According to HISS, interstitial-type H defect near the interface of an orthorhombic Hf$_{0.5}$Zr$_{0.5}$O$_{2}$(100) layer on non-crystalline Al$_{2}$O$_{3}$ (interface 2, 0.2 Å deep in orthorhombic Hf$_{0.5}$Zr$_{0.5}$O$_{2}$, binds 1 O when in charge state +1 and 1 Al when in charge state -1) (remark: one site in one model; a metastable level in HSE06; the H stays a proton, with its electrons on the stack's own atoms; its depth differs with its charge; the same calculation in HSE06 missed its lab check) has a position of the 0/-1 level above the valence-band top of orthorhombic Hf$_{0.5}$Zr$_{0.5}$O$_{2}$ of 3.17 eV.

According to TASK, an O vacancy with added 2 H near the interface of orthorhombic Hf0.5Zr0.5O2(100) on amorphous SiO2 (3.0 Å into the orthorhombic Hf0.5Zr0.5O2 from interface 1) (remark: one site in one model; a metastable level in HSE06; the passivant doesn't stay bonded at the defect; a nearby site is lower; a lower state of another sort isn't counted; its depth differs with its charge; the same calculation in HSE06 missed its lab check) has a position of the +4/+3 level above the valence-band top of orthorhombic Hf$_{0.5}$Zr$_{0.5}$O$_{2}$ of 3.05 eV.